First-principles data

r2SCAN+rVV10 predicts that the band of the antisymmetric C-H stretch of CH3 bonded to N (2 modes per cell) at the reacting site after the step SiMe3* → SiMe2* + Me* (earlier: SiMe3(NMe2) dissociates at its bond to NMe2) on Ru(0001) with no preadsorbed species (1.0 nm² cell) (remark: such values missed their lab check in r2SCAN+rVV10; the product may have lower forms) has a harmonic wavenumber of the band's lowest mode of 3012 cm-1 and a harmonic wavenumber of the band's highest mode of 3023 cm-1.
r2SCAN+rVV10 gives the band of the bend of OH bonded to Hf (2 modes per cell) at the reacting site before the step Hf-O-H* + Ti(OMe)4 → Hf-O-Ti(OMe)3* + MeOH (earlier: HfCl4 binds at O-H and loses Cl as HCl, then H2O replaces the grafted group's Cl with OH, releasing HCl (three times)) on OH-terminated α-cristobalite SiO₂(101) with 4.9 single Si-OH groups per nm² (1.6 nm² cell) (remark: such values missed their lab check in r2SCAN+rVV10; less sure, as it couples to atoms that were held) a harmonic wavenumber of the band's lowest mode of 625 cm-1 and a harmonic wavenumber of the band's highest mode of 653 cm-1.
r2SCAN+rVV10 predicts that the band of the bend of GeH bonded to Ge and two Si (2 modes per cell) at the reacting site before the step CH3* + H* → CH4(g) (at two bonded surface atoms (Ge-CH3 and Ge-H)) on otherwise H-covered Si(110) (1.3 nm² cell) has a harmonic wavenumber of the band's lowest mode of 574 cm-1 and a harmonic wavenumber of the band's highest mode of 583 cm-1.
r2SCAN+rVV10 gives the band of the antisymmetric Ru-C stretch of CH2 bonded to C and Ru (mixed with the skeletal bend at C bonded to three C and Ru; torsion of CH3 bonded to C; 2 modes per cell) at the reacting site after the step Ru(dmbd)(CO)3 → Ru(dmbd)(CO)2* + CO* (dmbd = 2,3-dimethylbutadiene) on W(110) with no preadsorbed species (1.1 nm² cell) (remark: such values missed their lab check in r2SCAN+rVV10; the product may have lower forms) a harmonic wavenumber of the band's lowest mode of 323 cm-1 and a harmonic wavenumber of the band's highest mode of 334 cm-1.
r2SCAN+rVV10 gives the band of the Hf-Cl stretch of Cl bonded to Hf (mixed with the motion of the slab's own bonds; 2 modes per cell) at the reacting site after the step HfCl4 → HfCl3* + Cl* on clean α-Al₂O₃(0001) surface (1.4 nm² cell) (remark: such values missed their lab check in r2SCAN+rVV10; other bonds also changed, which the equation doesn't show; the product may have lower forms; less sure, as it couples to atoms that were held) a harmonic wavenumber of the band's lowest mode of 379 cm-1, a harmonic wavenumber of the band's highest mode of 399 cm-1, a harmonic wavenumber (as seen by a field normal to the surface) of 383 cm-1 and a harmonic wavenumber (as seen by a field parallel to the surface) of 388 cm-1.
r2SCAN+rVV10 predicts that the band of the skeletal bend at CH bonded to two C and Ir (mixed with the skeletal bend at Ir bonded to two C and 9 Ir; bend of CH bonded to two C and Ir; the highest in wavenumber of 4 such; 2 modes per cell) at the reacting site after the step RuCp2 → Ru(C5H5)* + C5H5* on O/Ir(111) at θ = 1/4 ML, fcc hollow sites, (2×2) (1.0 nm² cell) (remark: such values missed their lab check in r2SCAN+rVV10; the product may have lower forms) has a harmonic wavenumber of the band's lowest mode of 780 cm-1 and a harmonic wavenumber of the band's highest mode of 787 cm-1.
r2SCAN+rVV10 gives the band of the rock of CH3 bonded to Si (mixed with the antisymmetric Si-C stretch of CH3 bonded to Si; the 3rd highest in wavenumber of 3 such; 2 modes per cell) at the reacting site after the step SiMe3(NMe2) → SiMe3* + NMe2* on Ag(111) with no preadsorbed species (1.2 nm² cell) (remark: such values missed their lab check in r2SCAN+rVV10; the product may have lower forms) a harmonic wavenumber of the band's lowest mode of 674 cm-1 and a harmonic wavenumber of the band's highest mode of 679 cm-1.
r2SCAN+rVV10 predicts that the band of the scissor of NH2 bonded to Hf and Si (3 modes per cell) at the reacting site before the step N-HfCl3* + N2H4 → N-HfCl2(NHNH2)* + HCl (earlier: HfCl4 binds at N-H and loses Cl as HCl) on β-Si3N4(0001) with 6.0 NH2 and 6.0 NH per nm² (1.5 nm² cell) (remark: such values missed their lab check in r2SCAN+rVV10) has a harmonic wavenumber of the band's lowest mode of 1549 cm-1 and a harmonic wavenumber of the band's highest mode of 1570 cm-1.